Simulation summary

r2SCAN meta-GGA gives YTiPt2 in P4/mmm a mass per unit volume of 11.90 g cm⁻³, a mean NN distance of 2.796 angstrom, a lattice constant a of 3.218 angstrom, a lattice parameter c of 7.102 angstrom and a mean Ti-site bond distance (CN = 8) of 2.693 angstrom.
HSE06 hybrid DFT predicts that rhombohedral SbRhF₆ in R3̄, #148 has a mass per unit volume of 4.324 g cm⁻³, a mean NN distance of 2.006 angstrom, a lattice constant a of 5.595 angstrom, a lattice parameter c of 14.39 angstrom and a mean Sb-site bond distance (CN = 6) of 2.172 angstrom.
r2SCAN meta-GGA gives trigonal Fe₃Co₄Ni₃ in P3m1, #156 a mass per unit volume of 8.710 g cm⁻³, a mean NN distance of 2.466 angstrom, a lattice constant a of 2.488 angstrom, a lattice parameter c of 20.61 angstrom and a mean Ni-site bond distance (CN = 12) of 2.485 angstrom.
r2SCAN meta-GGA gives orthorhombic Hf₃PAs in Cmcm, #63 a mass per unit volume of 10.97 g cm⁻³, a mean NN distance of 2.573 angstrom, a lattice constant a of 3.551 angstrom, a b-axis length of 12.16 angstrom, a lattice parameter c of 8.990 angstrom and a mean As-site bond distance (CN = 6) of 2.600 angstrom.
r2SCAN meta-GGA predicts that tetragonal Pd₃Al in I4/mmm, #139 has a mass per unit volume of 9.844 g cm⁻³, a mean NN distance of 2.705 angstrom, a lattice constant a of 4.009 angstrom, a lattice parameter c of 7.268 angstrom and a minimum Pd–neighbor distance d_min of 2.705 angstrom.
rVV10 predicts that trigonal HfVS₂Se₂ in P3̄m1, #164 has a mass per unit volume of 5.676 g cm⁻³, a mean NN distance of 2.551 angstrom, a lattice constant a of 3.573 angstrom, a lattice parameter c of 11.95 angstrom and a mean V-site bond distance (CN = 6) of 2.553 angstrom.
r2SCAN meta-GGA gives tetragonal Ni₄AgSn₂Sb in I4/mmm, #139 a mass per unit volume of 8.496 g cm⁻³, a mean NN distance of 2.564 angstrom, a lattice constant a of 5.133 angstrom, a lattice parameter c of 10.41 angstrom and a mean Ag-site bond distance (CN = 6) of 2.593 angstrom.
HSE06 hybrid DFT predicts that KTlCl2 in R-3m has a mass per unit volume of 3.920 g cm⁻³, a mean NN distance of 3.198 angstrom, a lattice constant a of 4.542 angstrom, a lattice parameter c of 22.36 angstrom and a mean Cl-site bond distance (CN = 6) of 3.218 angstrom.
DFT (PBEsol) predicts that tetragonal NbRh₂Co in P4/mmm, #123 has a mass per unit volume of 11.10 g cm⁻³, a mean NN distance of 2.660 angstrom, a lattice constant a of 3.781 angstrom, a lattice parameter c of 3.742 angstrom and a mean Rh-site bond distance (CN = 12) of 2.664 angstrom.
DFT (PBEsol) gives tetragonal Hg₂Mg₃S₄Se in I4̄m2, #119 a mass per unit volume of 4.648 g cm⁻³, a mean NN distance of 2.481 angstrom, a lattice constant a of 4.131 angstrom, a lattice parameter c of 28.52 angstrom and a mean Mg-site bond distance (CN = 4) of 2.487 angstrom.
r2SCAN+rVV10 predicts that trigonal In₂Sn₂O₅ in P3̄m1, #164 has a mass per unit volume of 6.970 g cm⁻³, a mean NN distance of 2.306 angstrom, a lattice constant a of 3.387 angstrom, a lattice parameter c of 13.12 angstrom and a mean Sn-site bond distance (CN = 6) of 2.515 angstrom.
r2SCAN meta-GGA predicts that WSbS5 in C2/c has a mass per unit volume of 4.754 g cm⁻³, a mean NN distance of 2.385 angstrom, a lattice constant a of 6.910 angstrom, a b-axis length of 11.53 angstrom, a lattice parameter c of 8.842 angstrom and a lattice parameter β (conventional cell) of 112.5 deg.